r2SCAN gives Li3LaPAs (P3m1) an average electron effective mass of 0.34 m₀. PBE predicts that Ni2PdCo2Fe5 (P4/mmm) (+0.75% [001] uniaxial strain) (remark: doubtful) has a strain energy per atom of 0.329 meV/atom. PBE predicts that Ag2SnPbI6 (P4/m) has a ρ of 4.940 g/cm^3, an average distance from each atom to its closest neighbor of 3.188 Å, a lattice parameter a of 8.538 Å, a unit cell dimension c of 6.008 Å and a mean distance between the silver site and the 8 closest atoms of 3.906 Å. PBEsol gives ordered Sn0.1Si0.4Ge0.5 (Cm) a minimum first-shell distance around Ge of 2.392 Å and a longest Ge–neighbour distance in the first coordination sphere of 2.623 Å.